Simulation summary

Formula  Space group  System  Functional  Remark  Result  experiment
RhIn₂  -  film with its surfaces parallel to the (101̄0) planes, about 13 Å thick, with aluminum in place of the outermost indium  HSE06  -  work function Φ 4.4 eV  -
TiTa2NbC4  P4mm  Mo substituting for Ta (site 1 of 2), 1 in 8  AM05  doubtful: it includes the strain energy of another functional's geometry  substitution energy 1.4 eV  -
TiNiAl₆(010) surface  C2/m  7.8-Å-thick slab  PBEsol  -  work function Φ 4.3 eV  -
Pd₈CuGe₂  Immm  -  PET-OMat-S (machine-learned potential)  -  ΔHf -0.3 eV/atom  -
BaNiCu₂(112̄0) surface  R3m  10.4-Å-thick slab  r2SCAN  -  density of states N(E) averaged over approximately EF ± 0.2 eV 0.536 states/eV per atom  -
Co2Ag2Cu  R3m  (11-20) surface, 5.3 Å film  PBEsol  doubtful  spin polarization P close to the Fermi level -62.78 %  -
YInSe₂(112̄0) surface  R3m  4.0-Å-thick slab  HISS  -  computed direct band gap 3.066 eV  -
ScZnIn₂(001) surface  Cmcm  5.0-Å-thick slab  r2SCAN  -  average distance from each atom to its closest neighbor 2.785 Å; slab thickness d between the centres of the outermost atoms 2.914 Å; shortest interatomic distance 2.756 Å  -
Sn₂ZrF₈  C2/m  -  HSE06  -  computed largest spacing between adjacent energy levels near the Fermi level 4.962 eV; computed energy separation between the highest filled and lowest empty states 4.962 eV  -
BaSr₃Pd  I4mm  -  r2SCAN  -  lattice parameter a 6.147 Å; lattice constant c 12.69 Å; density ρ 3.510 g/cm^3; average distance from each atom to its closest neighbor 3.042 Å; shortest interatomic distance 2.996 Å  -
PbSnS2  P1  -  HSE06  doubtful: this method may have relaxed the cell to another structure than the given one  computed largest spacing between adjacent energy levels near the Fermi level 0.476 eV; computed energy separation between the highest filled and lowest empty states 0.476 eV  PbSnS2 (Pnma): optical gap = 1.05 eV
SrPtIn  P213  (001) surface, 7.0 Å film  HISS  -  computed band gap 0.0 eV  -
MgCd₂Zn₄Te₇  R3m  -  LMBJ  -  computed largest spacing between adjacent energy levels near the Fermi level 1.929 eV; computed energy separation between the highest filled and lowest empty states 1.929 eV  -
cubic strontium ferrate(IV)  -  -  HSE06  -  density of states N(E) averaged over approximately EF ± 0.4 eV 0.079 states/eV per atom; spin polarization P close to the Fermi level 98.80 %; max. atomic spin moment ms 3.631 μB  ordered moment = 2.7 μB (cubic perovskite, for Fe, spiral order, near-stoichiometric oxygen)
WIr3  Pm-3m  (111) surface, 8.9 Å film  SOGGA  -  computed band gap 0.0 eV  -
diplatinum silicide  P31m  Mg dopant on a Si site (site 1 of 2), substituted fraction x = 1/9  PBEsol  -  substitution energy 1.2 eV  -